First-principles data

A neutral Si-on-Sn antisite (next to 1 Ge, 2 Si and 1 Sn) in Sn2Ge5Si in Cm (32-atom cell, from the pure elements) was studied in DFT (PBEsol) (remark: doubtful: it relaxed to a cell whose proportions differ from the given one's by over 8%), where its defect formation energy equals -0.11 eV. The neutral V_Sc defect (6-fold site) in CsSc3Cu2Te6 in C2/m, #12 (pure-element reservoirs, 36-atom supercell) was studied in SCAN+rVV10 (remark: doubtful: it includes the strain energy of another functional's geometry), where its defect formation energy equals 4.83 eV. The neutral V_C defect (site 4 of 5) in TaMo2Si2C5 in P3m1, #156 (pure-element reservoirs, 40-atom supercell) was studied in PET-OMat-S (machine-learned potential), where its defect formation energy equals 1.34 eV. Within OFR2, the neutral V_Fe defect in CrFeCo2 in P4/mmm, #123 (pure-element reservoirs, 32-atom supercell) (remark: doubtful: it includes the strain energy of another functional's geometry) is found to have a defect formation energy of 3.54 eV. Within r2SCAN meta-GGA, the neutral V_Rb defect in RbFeSe2 in C2/c, #15 (pure-element reservoirs, 32-atom supercell) is found to have a defect formation energy of 3.44 eV. Within DFT (PBEsol), the neutral V_N defect (site 1 of 3) in In3Ga2N5 in Imm2, #44 (pure-element reservoirs, 30-atom supercell) is found to have a defect formation energy of 2.07 eV. The neutral V_Al defect (site 2 of 4) in Ga4Al4N7P in Cm, #8 (pure-element reservoirs, 32-atom supercell) was studied in DFT (PBEsol) (remark: doubtful: a label or description may not fit the structure that was computed), where its defect formation energy equals 2.84 eV. A neutral Ir-on-Ti antisite (next to 5 Ir and 7 Ti) in Ti4Ir3 in P63/m (28-atom cell, Ti-rich) was studied in DFT (PBEsol), where its defect formation energy equals 1.44 eV.